{"formula": "ordered Hf0.5Ti0.5Te2", "sg": "Imma, no. 74", "xc": "r2SCAN", "D(E) averaged from about 0.4 eV below to about 0.4 eV above E_F [states/eV per atom]": 0.340}
{"formula": "CaPt4Ag", "sg": "F-43m, no. 216", "case": "neutral antisite silver on the platinum sublattice (AgPt), 24-atom simulation cell", "xc": "HSE06", "D(E) averaged from about 0.4 eV below to about 0.4 eV above E_F [states/eV per atom]": 0.444}
{"formula": "CaNi4Sb2", "sg": "I4/mcm, no. 140", "case": "(100) face, 7.6 Å thick film", "xc": "PBEsol+DMFT", "long-time d-shell moment in the paramagnet (maximum over sites) [μ_B]": 0.220, "maximum instantaneous local moment of a d shell [μ_B]": 0.970, "quasiparticle mass renormalization": 1.651}
{"formula": "BeHg6Te7", "sg": "R3, no. 146", "case": "zinc incorporated on the mercury sublattice (ZnHg) (site 1 of 2), 1 in every 12 substituted", "xc": "r2SCAN", "substitution energy [eV]": -0.69}
{"formula": "chalcopyrite In0.5Ga0.5Sb", "case": "(110) face, 6.7 Å thick film", "xc": "MS-PBEl", "VBM depth below vacuum [eV]": 4.61}
{"formula": "Ti2PdNi2", "sg": "P4/mbm, no. 127", "case": "(100) face, 10.1 Å thick film", "xc": "r2SCAN", "workfunction [eV]": 3.97}
{"formula": "HfMnPd14", "sg": "P4/mmm, no. 123", "case": "neutral antisite hafnium on the palladium sublattice (HfPd) (site 2 of 5), 32-atom simulation cell", "xc": "PBEsol", "average outward movement of the atoms coordinating the defect site [angstrom]": -0.003, "largest atomic shift in the host crystal [angstrom]": 0.008}
{"formula": "ordered Ga0.8Al0.2As", "sg": "Cm, no. 8", "case": "(010) face, 6.0 Å thick film", "xc": "PBEsol", "VBM depth below vacuum [eV]": 5.10}